Calculated properties

formula & symmetry & case & functional & remark & energy of formation [eV] \\
\hline
SiP & P$\bar{3}$m1, No. 164 & Si$_\text{i}$[0], 36-atom cell, P-rich & r2SCAN+rVV10 & doubtful: it includes the strain energy of another functional's geometry & 3.4 \\
CaTeO$_{4}$ & I4$_{1}$/a, No. 88 & Ca$_\text{i}$[0], 24-atom cell, from the pure elements & DFT-r2SCAN & doubtful & -2.3 \\
Sb$_{2}$STe$_{2}$ & Cm, No. 8 & S$_\text{i}$[0], 30-atom cell, from the pure elements & DFT-PBEsol & doubtful: it includes the strain energy of another functional's geometry & 0.9 \\
KCsSiH$_{6}$ & F$\bar{4}$3m, No. 216 & K$_\text{i}$[0], 72-atom cell, from the pure elements & MACE-MPA-0 (machine-learned potential) & - & -0.3 \\
In$_{5}$AuLa & P4/mmm, No. 123 & La$_\text{Au}$[0], 28-atom cell, from the pure elements & vdW-DF-C09 & doubtful: it includes the strain energy of another functional's geometry & 2.2 \\
Ag$_{4}$Sc$_{3}$Ge$_{2}$ & P31m, No. 157 & Vac$_\text{Ge}$[0], 27-atom cell, from the pure elements & DFT-HSE06 & doubtful: it includes the strain energy of another functional's geometry & 2.3 \\
Mo3VS5Se3 & Pm & neutral Se vacancy (site 1 of 3), 24-atom cell, from the pure elements & r2SCAN+D3(BJ) & - & 3.0 \\
RuZrSi & Cc, No. 9 & Ru$_\text{Zr}$[0] (11-fold site), 36-atom cell, from the pure elements & optB88-vdW & doubtful: it includes the strain energy of another functional's geometry & 2.0 \\